Computed values

[DFT (LDA)] LaPtSi2 (space group Cmcm, #63), neutral V_La center, 32-atom cell, from the pure elements (remark: doubtful: it includes the strain energy of another functional's geometry): E_f = 5.1 eV
[hybrid DFT (HSE06)] AlNbCN (space group P3m1, #156), Mo_Nb center (next to 1 C and 4 N), 1 in 12: energy of substitution = 1.4 eV
[HISS] Mn2Ni3Si (space group P63/mmc, #194), Al_Si center, 1 in 6: density of states within about 0.4 eV of the Fermi energy = 0.289 states/eV per atom, spin polarization ratio near the Fermi energy = 4.33 %, total magnetization of the cell = 55.39 Bohr magnetons, highest spin magnetic moment among all atomic sites = 4.240 Bohr magnetons
[DFT-PBEsol] Ti2NiAu (space group P4mm, #99), (110) slab, 8.9 Å film: γ_surf = 1.8 J/m²
[r2SCAN+D3(BJ)] 4Ha-NbSe2, Al_Nb center (site 3 of 3), 1 in 12: lattice constant a = 3.466 Å, length of lattice vector c = 25.38 Å, doped-site bond distance d_avg, averaged over the 6 nearest neighbours = 2.619 Å, change in cell volume per atom = 0.567 %
[DFT (r2SCAN)] CrIr4Ru (space group Amm2, #38): density of states within about 0.4 eV of the Fermi energy = 0.823 states/eV per atom, formation energy referenced to the Amm2 phases of CrRu5 and CrIr5 = -62.62 meV per atom
[DD-PBE0] Sc2S3 (space group R-3, #148), neutral Sc_i center, 30-atom cell (remark: doubtful): total magnetization of the cell = 0.500 Bohr magnetons, highest spin magnetic moment among all atomic sites = 0.171 Bohr magnetons
[DFT-PBEsol] YAu4 (space group C2/m, #12) (remark: doubtful: it relaxed to a cell whose proportions differ from the given one's by over 8%): atomic volume = 19 Å^3/atom
[AM05] La2AuAl7 (space group C222, #21), Zn_Al center (site 5 of 5), 1 in 21: density of states within about 0.4 eV of the Fermi energy = 0.314 states/eV per atom
[DFT (r2SCAN)] Mg2AgGaS4 (space group I-42m, #121), (100) slab, 5.7 Å film: γ_surf = 0.9 J/m²
[HISS+SOC] La2AgP2O (space group C2/m, #12), (110) slab, 12.1 Å film: electron affinity χ = 2.1 eV
[rMS-RPBEl] RbSrCl2Br (space group P4/mbm, #127) (remark: doubtful: it includes the strain energy of another functional's geometry): ΔEf = -2.2 eV/atom
[DFT-PBEsol] Mn2Co (space group I41/amd, #141) (remark: not the ground state; doubtful): transverse sound velocity vt of the polycrystalline aggregate = 4.019 km s⁻¹, θD from the mean sound velocity = 605.4 K
[PET-OMat-S (machine-learned potential)] Fe6Pt3PdNi2 (space group P4/mmm): shear modulus (VRH average) = 95.22 GPa, modulus of elasticity (Hill average) = 201.6 GPa, elastic modulus C11 = 239.7 GPa, elastic modulus C12 = -62.17 GPa, elastic modulus C13 = 40.25 GPa, elastic modulus C33 = 172.6 GPa
[hybrid DFT (HSE06)] AgHg2InSe4 (space group I-42m): calculated E_gap = 0.4 eV
[SevenNet-l3i5 (machine-learned potential)] CaTi4O8 (space group R-3m, #166), neutral V_O center (site 2 of 2), 26-atom cell, from the pure elements: E_f = 5.6 eV